Computed values

Task: estimate the r²SCAN result for CaNiAl(010) surface in Pbcm (slab thickness = 3.7 Å).
Answer: average nearest-neighbor distance ⟨dNN⟩ 2.376 Å, film thickness (nucleus to nucleus) 3.178 Å and separation of the closest pair of atoms 2.324 Å

Q: What does AM05+U give for BeZn₃Se₂S₂ in Cmm2?
A: The bulk elastic modulus is 73 GPa.

Q: What does HSE give for Zn2SnGeP4 in I-4?
A: The theoretical band gap Eg is 1.95 eV.

Q: What does HSE give for a neutral Te interstitial in HgZn5Se3Te3 in P3m1 (36-atom cell) (remark: doubtful: the result may have an error that comes from the set-up or the analysis)?
A: The maximum change in position of a host atom is 1.886 Å.

Q: What does DD-r²SCANH give for Al at the Si position (Al_Si) (site 1 of 2) in HfSiC₂ in P6₃mc (with 8.33% aluminum) (remark: doubtful: differences from other cells or methods may come from unequal k-meshes, smearings or other settings)?
A: The theoretical widest band gap in the vicinity of the Fermi level is 1.039 eV.

Task: estimate the SCAN+rVV10 result for W₃MoGeSi₇ in Imm2.
Answer: DOS within ~0.4 eV of EF 0.107 states/eV per atom

Task: estimate the r²SCAN result for Cs₂LiAlCl₆ in P3̄m1.
Answer: formation energy per atom -2.13 eV atom⁻¹

Q: What does HSE06+BSE give for ScNaV₂O₇ in C2?
A: The lowest direct exciton binding energy is 1.635 eV, the E_opt (first bright exciton) is 3.568 eV and the BSE refractive index at 589 nm is 2.135.